- amorphous In-Ga-Zn-O (In:Ga:Zn = 2:3:1), O atom (bonded to 1 In and 2 Ga; 2.64 Å from the defect) at interstitial H (charge -1; as a hydroxyl; nearest metals Zn at 2.5 Å, Ga at 2.5 Å, Ga at 2.6 Å, Ga at 2.8 Å and Ga at 3.2 Å): HSE06 on r²SCAN geometries (remark: such values missed their lab check; a learned potential made the glass; metals trap two of the electrons, and in HSE06 such forms are almost never as stable as charge +1) oxygen-17 quadrupolar coupling C_Q 6.21 MHz
- InGaZnO$_4$ in a low-density amorphous state at 4.75 g/cm³, O atom (bonded to 1 In, 1 Ga and 1 Zn; 3.42 Å from the defect) at an O vacancy holding one H (charge +1; as H on metal; the missing O was bonded to 2 In, 1 Ga and 1 Zn; nearest metals Ga at 2.0 Å, In at 2.0 Å, In at 2.5 Å, Zn at 2.8 Å and Zn at 3.5 Å): r2SCAN meta-GGA (remark: such values missed their lab check; a learned potential made the glass) oxygen-17 quadrupolar coupling C_Q 5.59 MHz, η$_Q$ 0.14